First-principles data

[DFT-r2SCAN] zinc-blende boron nitride, antisite B on the N sublattice (B_N), μ_tot(q = 0) = 2 μB, μ_tot(q = -1) = 1 μB (remark: the spin is unsure; such energies were too low in their lab check): vertical emission energy if radiative (electron capture at charge 0) = 2.22 eV, vertical photoionization energy (electron release from charge -1) = 3.67 eV, vertical emission energy if radiative (hole capture at charge -1) = 1.32 eV, vertical photoionization energy (hole release from charge 0) = 2.78 eV
[DD-r²SCAN] monoclinic hafnium oxide, H interstitial defect adjacent to an O vacancy (H_i–V_O), O sublattice position coordinated by 3 Hf atoms, mean separation 2.08 Å, total spin magnetization 0 μB (charge state +3), 1 μB (charge state +2) (remark: one charge is never the lowest (negative U); the pair isn't bound at some charges; such values missed their lab check): vertical emission energy if radiative (electron capture at charge +3) = 1.33 eV, vertical photoionization energy (electron release from charge +2) = 3.94 eV
[DD-r²SCAN] wurtzite zinc oxide, Zn vacancy adjacent to substitutional N on the O site (V_Zn–N_O), spin magnetic moments of 1 and 2 μB in charge states 0 and -1, respectively, metastable in charge state 0 (remark: one charge is never the lowest (negative U); may be a broken-symmetry spin state; such values missed their lab check): vertical emission energy if radiative (electron capture at charge 0) = 1.13 eV, vertical photoionization energy (electron release from charge -1) = 2.87 eV, vertical emission energy if radiative (hole capture at charge -1) = 0.48 eV, vertical photoionization energy (hole release from charge 0) = 2.22 eV
[DFT-r2SCAN] rutile titanium dioxide, substitutional Re on the Ti site (Re_Ti), spin magnetic moments of 1 and 2 μB in charge states +2 and +1, respectively, metastable in charge state +1 (remark: depends on the cell's size; the host also self-traps holes; such energies were too low in their lab check): vertical emission energy if radiative (hole capture at charge +1) = 0.95 eV
[DD-r²SCAN] A-lanthanum oxide, substitutional Co on the La site (Co_La), μ_tot(q = +1) = 5 μB, μ_tot(q = 0) = 4 μB (remark: such values missed their lab check): vertical emission energy if radiative (electron capture at charge +1) = 3.49 eV, vertical photoionization energy (electron release from charge 0) = 5.75 eV
[HISS] wurtzite gallium nitride, N vacancy adjacent to substitutional As on the N site (V_N–As_N), μ_tot(q = +2) = 1 μB, μ_tot(q = +1) = 0 μB (remark: one charge is never the lowest (negative U); such values missed their lab check): vertical emission energy if radiative (electron capture at charge +2) = 2.28 eV, vertical photoionization energy (electron release from charge +1) = 3.94 eV, vertical emission energy if radiative (hole capture at charge +1) = 0.12 eV, vertical photoionization energy (hole release from charge +2) = 1.78 eV
[DFT-r2SCAN] cubic magnesium oxide (MgO) [Fm-3m, No. 225], substitutional Zr on the Mg site (Zr_Mg), μ_tot(q = +2) = 0 μB, μ_tot(q = +1) = 1 μB (remark: such energies were too low in their lab check): vertical emission energy if radiative (electron capture at charge +2) = 0.28 eV, vertical photoionization energy (electron release from charge +1) = 2.76 eV, vertical emission energy if radiative (hole capture at charge +1) = 2.93 eV, vertical photoionization energy (hole release from charge +2) = 5.41 eV
[DFT-HSE06] Si2N2O [Cmc21], Sb on Si's site, net spin 1 μB at charge -2 and 0 μB at charge -3, in a metastable form at charge -2 (remark: one charge is never the lowest (negative U); the same atoms are lower as another defect; such energies were too low in their lab check): vertical emission energy if radiative (electron capture at charge -2) = 0.10 eV, vertical photoionization energy (electron release from charge -3) = 2.64 eV, vertical emission energy if radiative (hole capture at charge -3) = 3.96 eV, vertical photoionization energy (hole release from charge -2) = 6.49 eV
[DFT-HSE06] baddeleyite (zirconia), substitutional Ga on the Zr site (Ga_Zr), spin magnetic moments of 2 and 1 μB in charge states +1 and 0, respectively, metastable in charge state 0 (remark: the same atoms are lower as another defect; such energies were too low in their lab check): vertical emission energy if radiative (electron capture at charge +1) = 3.25 eV
[DFT-r2SCAN] α-alumina, O vacancy adjacent to substitutional Ga on the Al site (V_O–Ga_Al), spin magnetic moments of 0 and 1 μB in charge states +2 and +1, respectively, metastable in charge state +1 (remark: one charge is never the lowest (negative U); such energies were too low in their lab check): vertical emission energy if radiative (electron capture at charge +2) = 3.04 eV, vertical photoionization energy (electron release from charge +1) = 6.00 eV, vertical emission energy if radiative (hole capture at charge +1) = 1.15 eV, vertical photoionization energy (hole release from charge +2) = 4.11 eV
[DFT-r2SCAN] ZB gallium arsenide, Ga vacancy adjacent to substitutional Te on the As site (V_Ga–Te_As), μ_tot(q = -1) = 1 μB, μ_tot(q = -2) = 0 μB (remark: depends on the cell's size; such energies were too low in their lab check): vertical emission energy if radiative (electron capture at charge -1) = 0.49 eV, vertical photoionization energy (electron release from charge -2) = 0.67 eV, vertical emission energy if radiative (hole capture at charge -2) = 0.29 eV, vertical photoionization energy (hole release from charge -1) = 0.47 eV
[HISS] monoclinic IGZO (InGaZnO4) [P2/m, No. 10], In vacancy adjacent to substitutional Al on the Zn site (V_In–Al_Zn), cation-ordered structure, In site coordinated by 6 O, average distance 2.19 Å, total magnetic moment 2 μB for q = 0 and 1 μB for q = -1 (remark: one charge is never the lowest (negative U); the same atoms are lower as another defect; the spin is unsure; such values missed their lab check): vertical emission energy if radiative (electron capture at charge 0) = 1.13 eV, vertical photoionization energy (hole release from charge 0) = 2.91 eV